Calculated properties

LDA run on YCI (C2/m) finished: density of states within about 0.2 eV of the Fermi energy = 0.285 states/eV per atom
PBE run on In (I4/mmm), (110) surface, 21.9 Å film finished: mean nearest-neighbour (NN) spacing = 3.361 angstrom, geometric slab thickness excluding atomic radii = 19.71 angstrom
revPBE run on zinc-blende CdTe (F-43m), (110) surface, thickness t = 11.7 Å finished: ionization energy = 5.19 eV; vs observed: ionisation energy = 5.78 eV ((110) face, photothreshold)
PBE run on TiNiCuZn (P4mm), (110) surface, 6.5 Å film finished: specific surface energy = 1.39 J m⁻²
r²SCAN run on monoclinic SnGeSb2Te5 (Cm), (010) surface, thickness t = 6.1 Å finished: ionization energy = 4.39 eV
vdW-DF-C09 run on monoclinic TaMo3Se8 (Cm), isolated sheet, 2L finished: electron work function = 5.53 eV
PET-MAD-S 1.6 (machine-learned potential) run on monoclinic Sn2Sb2SeTe4 (Cm), (010) surface, thickness t = 6.1 Å finished: specific surface energy = 0.10 J m⁻²
WC run on HfSSe, neutral Se vacancy defect (VSe) in a sheet, simulation box of 36 atoms finished: electron work function = 4.90 eV